Simulation summary

We ran DFT-r2SCAN on substitutional N on the C site at the 90° Shockley partial dislocation in carbon (Fd-3m, cubic) (Burgers vector 1/6⟨112⟩, line along ⟨110⟩, glide plane (111), core structure: glide set, with the double-period reconstruction, one defect per 10.1 Å of line) and found that its d_NN(N) at the dislocation core, q = 0 is 1.46 angstrom, its Löwdin charge on N at the dislocation core in charge state 0 is -0.23 e, its m_Hirshfeld(N) at the dislocation core, q = 0 is 0.08 μ_B, its distance from the dislocation core center to the most stable site, q = 0 is 2.1 angstrom and its ΔV/V (Voronoi) of its most favorable site in the clean core (q = 0) is 6.4 %.
When N substituting for As at the As core of a 90° Shockley partial in gallium monoarsenide (F-43m, cubic) (Burgers vector 1/6⟨112⟩, line along ⟨110⟩, glide plane (111), core structure: glide set, with the double-period reconstruction, one defect per 16.0 Å of line) is calculated with DFT-r2SCAN, the d_NN(N) at the dislocation core, q = 0 is 2.00 angstrom, the Löwdin charge on N at the dislocation core in charge state 0 is -0.73 e, the distance from the dislocation core center to the most stable site, q = 0 is 4.3 angstrom and the ΔV/V (Voronoi) of its most favorable site in the clean core (q = 0) is -6.0 %.
When N in an interstitial site at the Si core of the sessile vacancy-type Frank partial in carborundum (P6_3mc, hexagonal) (4H polytype, b = 1/4[0001], u = ⟨11-20⟩, stacking-fault plane (0001), lowest-energy core model found, linear defect density 1 per 12.3 Å) is calculated with DFT-r2SCAN, the d_NN(N) at the dislocation core, q = 0 is 1.75 angstrom, the Löwdin charge on N at the dislocation core in charge state 0 is -0.97 e, the distance from the dislocation core center to the most stable site, q = 0 is 0.8 angstrom and the ΔV/V (Voronoi) of its most favorable site in the clean core (q = 0) is 10.3 %.